First-principles data

Formula	Symmetry	System	Theory	Remark	Result	expt.
lithium bismuth antimonide Li9Bi2Sb	Immm, no. 71	(001) slab, 7.0 Å slab	HSE06@PBE	-	ionization potential 4.39 eV	-
Pt2SSe2Te	P3m1	sheet, 2 layers	PBE+D3(BJ)	-	calculated energy band gap 0.00 eV	-
Li-Pd-Sn compound LiPd2Sn	Fm-3m, no. 225	Cu replacing Pd, 1 out of 16	PBEsol	-	DOS near E_F (about ±0.4 eV) 0.382 states/eV per atom	-
Cu2InAl3	Fmm2	-	PBE	-	lattice constant a 5.037 Å; cell parameter along the b axis 8.874 Å; c-axis lattice parameter 8.753 Å	-
ordered InP0.6As0.4	Cm, no. 8	neutral vacancy on the P sublattice (site 2 of 2), 30-atom host supercell	HSE06	-	calculated E_gap (HOMO-LUMO) 0.000 eV	-
Sc4AlN5	Immm	-	PBEsol	-	cell volume per atom 10.7 Å³ per atom	-
indium phosphide InP	-	-	PBE	-	lattice constant a 5.958 Å	a = 5.868 Å (zincblende, 77 K)
cobalt silicide CoSi2	-	(110)-cut slab, approx. thickness 8 Å, Fe instead of the outermost Si	BLYP	-	net magnetic moment μ 1.01 μB per atom	-
AsGa3Sb2	Cmc21, no. 36	-	PBEsol	-	lattice constant a 4.209 Å; cell parameter along the b axis 21.79 Å; c-axis lattice parameter 6.924 Å	-
Cd-In compound CdIn	Cmmm, no. 65	(010) slab, 4.7 Å slab	PBEsol	-	vacuum work function 4.02 eV	-
hafnium tantalum silicide HfTaSi4	P21/m, no. 11	-	PBE	doubtful: it includes the strain energy of another functional's geometry	formation energy from the elements -0.39 eV per atom	-
alpha-cristobalite-like CO2	P41212, no. 92	(100) slab, 8.1 Å slab	PBEsol	-	ionization potential 8.32 eV	-